crystal, symmetry, case, method, remark, substitution energy [eV]
tetragonal MgTi2Sn, P4/mmm, "Au atom occupying a Mg lattice site (AuMg), 1 out of 8", vdW-DF2, doubtful: it includes the strain energy of another functional's geometry, -0.29
alpha-Li3N, -, "O atom occupying a N lattice site (ON), 1 out of 8", SevenNet-0 (machine-learned potential), -, -3.69
monoclinic NaPb2O6I, P2_1/c, "N atom occupying an O lattice site (NO) (site 3 of 3), 1 out of 24", DFT-HSE06, -, 4.80
InGa3As2Sb2, C2, "Cd substituting for Ga (site 2 of 2), 1 in 12", DFT-HSE06, -, 1.02
Ag2HPS4, P1, "As substituting for P, 1 in 4", PET-OMat-S (machine-learned potential), -, 0.92
Zr4NbAu3, P4/mmm, "W substituting for Nb, 1 in 4", PET-MAD-S 1.6 (machine-learned potential), -, 0.14
rhombohedral Sr2PdZnAl6, R-3, "In atom occupying an Al lattice site (InAl), 1 out of 24", r2SCAN+SOC, doubtful: it includes the strain energy of another functional's geometry, 0.22
Cu2NaK3P2, Pm, "rubidium replacing potassium (site 2 of 3), 1 in 12", DFT-PBEsol, -, 0.20
trigonal TiMoSi, P31m, "Nb atom occupying a Ti lattice site (NbTi), 1 out of 9", TM, doubtful: it includes the strain energy of another functional's geometry, 0.06
monoclinic KGeH3, P2_1/m, "In atom occupying a Ge lattice site (InGe), 1 out of 6", DFT-r2SCAN, -, 1.12
cubic Pd13Te3, Fd-3m, "Cu atom occupying a Pd lattice site (CuPd) (next to 1 Te), 1 out of 26", r2SCAN+rVV10, -, 0.34
Mg2Si, Pnma, "Ba substituting for Mg (12-fold site), 1 in 16", DFT-PBEsol, -, 0.61
cubic TiAl3, -, "Nb atom occupying an Al lattice site (NbAl), 1 out of 24", DFT-HSE06, -, -0.34
tetragonal HfMnAu4, P4/mmm, "W atom occupying a Hf lattice site (WHf), 1 out of 4", PET-OMat-S (machine-learned potential), -, 3.24
Mn5Si3-type Y5Si3, -, "Al atom occupying a Si lattice site (AlSi), 1 out of 12", PET-OMat-S (machine-learned potential), -, 1.13
hexagonal PuNi5, P6/mmm, "Au atom occupying a Ni lattice site (AuNi) (6-fold site), 1 out of 30", SOGGA, doubtful: it includes the strain energy of another functional's geometry, 0.43
rhombohedral La3Ir8In, R3m, "Ga atom occupying an In lattice site (GaIn), 1 out of 4", DFT-r2SCAN, -, -0.02
monoclinic BaYBSe4, P2_1/m, "I atom occupying a Se lattice site (ISe) (site 1 of 3), 1 out of 16", optB88-vdW, doubtful: it includes the strain energy of another functional's geometry, 0.57
tetragonal CaNiCN, P4/nmm, "O atom occupying a N lattice site (ON), 1 out of 8", MS1, doubtful: it includes the strain energy of another functional's geometry, -2.11
monoclinic Cu3GaAl2Se6, C2, "S atom occupying a Se lattice site (SSe) (site 4 of 6), 1 out of 12", DFT (LDA), doubtful: it includes the strain energy of another functional's geometry, -0.65
InSb, -, "Hg atom occupying an In lattice site (HgIn), 1 out of 16", DFT-r2SCAN, -, 0.89
orthorhombic YSc2In3N6, Pmm2, "Zn atom occupying an In lattice site (ZnIn) (site 1 of 3), 1 out of 6", MACE-MPA-0 (machine-learned potential), -, 0.33
D88 V5Si3, -, "Ti atom occupying a vanadium lattice site (Ti_V) (15-fold site), 1 out of 20", PET-OMat-S (machine-learned potential), -, -0.50
trigonal Zr3TiSb2As2, P3m1, "Y atom occupying a Zr lattice site (YZr) (site 2 of 3), 1 out of 12", DFT-HSE06, -, -0.42